Computed values

formula & symmetry & system & theory & remark & result \\
\hline
tetragonal BaCaNb$_2$O$_6$ & P4/mmm & -1% biaxial strain in the (001) plane & PET-OMat-S (machine-learned potential) & - & energy difference ΔE with respect to the unstrained lattice 3.238 meV/atom; mean in-plane stress σ$_∥$ (positive = tensile) -3.829 GPa \\
alpha-N$_4$Si$_3$ & - & +0.5% biaxial strain in the (0001) plane & PET-OMat-S (machine-learned potential) & - & energy difference ΔE with respect to the unstrained lattice 0.716 meV/atom; mean in-plane stress σ$_∥$ (positive = tensile) 2.220 GPa \\
tausonite (O$_3$SrTi) & - & +1.6% biaxial strain in the (001) plane & SevenNet-l3i5 (machine-learned potential) & - & energy difference ΔE with respect to the unstrained lattice 6.300 meV/atom; mean in-plane stress σ$_∥$ (positive = tensile) 5.013 GPa \\
monoclinic CdMg$_2$O$_3$ & C2/m & +1.5% biaxial strain in the (100) plane & DFT-PBEsol & - & energy difference ΔE with respect to the unstrained lattice 3.512 meV/atom; mean in-plane stress σ$_∥$ (positive = tensile) 3.598 GPa \\
Ga2AlN3 & P3m1 & +1.5% biaxial strain in the (0001) plane, other dimensions held & SevenNet-l3i5+D3(BJ) (machine-learned potential) & - & energy difference ΔE with respect to the unstrained lattice 7.203 meV/atom; mean in-plane stress σ$_∥$ (positive = tensile) 6.666 GPa \\
hexagonal Ga$_5$Lu$_3$Ni & P$\bar{6}$2m & +0.5% uniaxial strain along [0001] & MACE-MPA-0 (machine-learned potential) & - & energy difference ΔE with respect to the unstrained lattice 0.173 meV/atom; axial stress under uniaxial loading (tensile positive) 0.596 GPa \\
cubic MgS$_8$Y$_4$Zn & F$\bar{4}$3m & +1.5% uniaxial strain along [111] & DFT-PBEsol & - & energy difference ΔE with respect to the unstrained lattice 1.302 meV/atom; axial stress under uniaxial loading (tensile positive) 1.228 GPa \\
FeCo2Ni & C2/m & +1.5% uniaxial strain along [010] & EAM (force field) & - & energy difference ΔE with respect to the unstrained lattice 1.027 meV/atom; axial stress under uniaxial loading (tensile positive) 1.897 GPa \\
trigonal GaIn$_3$Se$_4$ & P3m1 & -1% biaxial strain in the (0001) plane & PBE+D3(BJ) & - & energy difference ΔE with respect to the unstrained lattice 1.528 meV/atom; mean in-plane stress σ$_∥$ (positive = tensile) -0.851 GPa \\
Sn4S5Se3 & P3m1 & +3% biaxial strain in the (0001) plane & PET-OMat-S+D3(BJ) (machine-learned potential) & - & energy difference ΔE with respect to the unstrained lattice 16.55 meV/atom; mean in-plane stress σ$_∥$ (positive = tensile) 3.474 GPa \\
orthorhombic Al$_4$Ni$_2$TaTi & Pmm2 & +0.75% shear strain between [001] and [010] & revTPSS & doubtful: it includes the strain energy of another functional's geometry & energy difference ΔE with respect to the unstrained lattice 0.062 meV/atom \\
ilmenite CdO$_3$Sn & - & +2.4% uniaxial strain along [0001], other dimensions held & DFT-PBEsol & - & energy difference ΔE with respect to the unstrained lattice 3.562 meV/atom; axial stress under uniaxial loading (tensile positive) 4.004 GPa \\
monoclinic C$_4$Hf$_2$NbTa & C2/m & -3% biaxial strain in the (001) plane & MACE-MPA-0 (machine-learned potential) & - & energy difference ΔE with respect to the unstrained lattice 50.20 meV/atom; mean in-plane stress σ$_∥$ (positive = tensile) -23.77 GPa \\
cubic CGe$_3$Sn$_4$ & P$\bar{4}$3m & +2.4% uniaxial strain along [111] & CHGNet 0.3.0 (machine-learned potential) & - & energy difference ΔE with respect to the unstrained lattice 0.743 meV/atom; axial stress under uniaxial loading (tensile positive) 0.361 GPa \\
orthorhombic CoFe$_2$Ni$_4$Pt & Pmm2 & +4.5% uniaxial strain along [010], other dimensions held & EAM (force field) & - & energy difference ΔE with respect to the unstrained lattice 14.32 meV/atom; axial stress under uniaxial loading (tensile positive) 8.539 GPa \\
orthorhombic AlN$_8$Sc$_6$Y & Pmm2 & +3% shear strain between [001] and [100] & MACE-MPA-0 (machine-learned potential) & - & energy difference ΔE with respect to the unstrained lattice 3.803 meV/atom; stress in shear 3.518 GPa \\